{"compound": "TaNbC2", "space_group": "P4/mmm", "system": "+0.75% biaxial strain in the (110) plane", "method": "SevenNet-l3i5 (machine-learned potential)", "energy relative to the unstrained cell [meV/atom]": 2.833, "mean in-plane stress, positive in tension [GPa]": 5.266}
{"compound": "Ta2NbW3", "space_group": "Cmmm", "system": "+2% biaxial strain in the (001) plane", "method": "PET-OMAD-S (machine-learned potential)", "energy relative to the unstrained cell [meV/atom]": 10.34, "mean in-plane stress, positive in tension [GPa]": 4.963}